Task: estimate the transition-state theory on rev-vdW-DF2//r²SCAN+rVV10 result for the reaction AsH2C(CH3)3(g) → AsHC(CH3)3* + H* (dissociative adsorption) at the two atoms of the upper terrace's last dimer (bare Si and bare Si) on rebonded SB steps on clean Si(001)-(2×1) (periodic surface cell, 4.73 nm²) (remark: r2SCAN+rVV10 missed its lab check on barriers; a bare dimer is flat rather than buckled in some state; other bonds change too; the steps were kept buckled, though a level form with spins is lower in some methods).
Answer: log10 of the rate constant of crossing the barrier in s⁻¹ (from the adsorbed state, 400 °C) 7.4, log10 of the rate constant of crossing the barrier in s⁻¹ (from the adsorbed state, 600 °C) 8.6, log10 of the rate constant of crossing the barrier in s⁻¹ (from the adsorbed state, 800 °C) 9.4 and log10 of the rate constant of crossing the barrier in s⁻¹ (from the adsorbed state, 1000 °C) 9.9

Task: estimate the transition-state theory on ωB97M-V//r²SCAN+rVV10 result for the reaction O-H* + SiMe3(NEt2) → O-SiMe2(NEt2)* + CH4 (first ligand exchange) on α-cristobalite SiO2(101) terminated by 4.9 non-geminal single silanol groups per nm² (periodic surface cell, 1.63 nm²) (remark: r2SCAN+rVV10 missed its lab check on barriers).
Answer: log10 of the rate constant of crossing the barrier in s⁻¹ (from the adsorbed state, 100 °C) -13.1, log10 of the rate constant of crossing the barrier in s⁻¹ (from the adsorbed state, 200 °C) -7.6, log10 of the rate constant of crossing the barrier in s⁻¹ (from the adsorbed state, 300 °C) -3.9 and log10 of the rate constant of crossing the barrier in s⁻¹ (from the adsorbed state, 400 °C) -1.4

Q: What does transition-state theory on r²SCAN+rVV10 give for the reaction H* + H* → H2(g) (recombinative desorption) at neighbouring atoms of two dimers in one row (Ge-H and Ge-H) on H-covered Si(001)-2×1, with its top two layers of Ge (2.36 nm² cell) (remark: this method missed its lab check on barriers)?
A: The log10 of the rate constant of crossing the barrier in s⁻¹ (400 °C) is 2.0, the log10 of the rate constant of crossing the barrier in s⁻¹ (600 °C) is 4.9, the log10 of the rate constant of crossing the barrier in s⁻¹ (800 °C) is 6.7 and the log10 of the rate constant of crossing the barrier in s⁻¹ (1000 °C) is 8.0.